| Compound | Space group | Case | Functional | Remark | Result |
|---|---|---|---|---|---|
| 4H-SiC | P6₃mc | arsenic-carbon pair (As_Si–Cᵢ), in its lowest form at each charge | DFT-HSE06 | the spin is unsure; the pair may not be bound; not checked against measurements | relaxation volume (charge +1, Fermi level at the valence band top) 15.0 Å³; relaxation volume (charge +1, Fermi level at the conduction band bottom) 15.4 Å³; slope of the formation energy with tensile biaxial strain in the (001) plane (charge +1, Fermi level at the valence band top) -449 meV/%; slope of the formation energy with tensile strain under uniaxial stress along [100] (charge +1, Fermi level at the valence band top, minimum over orientations) -229 meV/%; slope of the formation energy with tensile strain under uniaxial stress along [100] (charge +1, Fermi level at the valence band top, maximum over orientations) -75 meV/% |
| GaP | - | nickel substitutional on gallium, in its lowest form at each charge | DFT-r2SCAN | not checked against measurements | relaxation volume (charge -1, Fermi level at the valence band top) -6.7 Å³; relaxation volume (charge -1, Fermi level at the conduction band bottom) -3.6 Å³; slope of the formation energy with tensile biaxial strain in the (001) plane (charge -1, Fermi level at the valence band top) 42 meV/%; slope of the formation energy with tensile strain under uniaxial stress along [110] (charge -1, Fermi level at the valence band top, minimum over orientations) 3 meV/%; slope of the formation energy with tensile strain under uniaxial stress along [110] (charge -1, Fermi level at the valence band top, maximum over orientations) 38 meV/% |
| wurtzite GaN | P63mc | Ge on Ga's site next to Li on Ga's site, in its lowest form at each charge | DFT-r2SCAN | not checked against measurements | relaxation volume (charge -1, Fermi level at the valence band top) -0.6 Å³; relaxation volume (charge -1, Fermi level at the conduction band bottom) -6.3 Å³; slope of the formation energy with tensile biaxial strain in the (001) plane (charge -1, Fermi level at the valence band top) 33 meV/%; slope of the formation energy with tensile strain under uniaxial stress along [100] (charge -1, Fermi level at the valence band top, minimum over orientations) 10 meV/%; slope of the formation energy with tensile strain under uniaxial stress along [100] (charge -1, Fermi level at the valence band top, maximum over orientations) 12 meV/% |
| α-Al₂O₃ | R-3c | germanium-lanthanum pair (Ge_Al–La_Al), in its lowest form at each charge | DD-r2SCAN | not checked against measurements | relaxation volume (charge +2, Fermi level at the valence band top) 20.3 Å³; relaxation volume (charge +2, Fermi level at the conduction band bottom) 36.4 Å³ |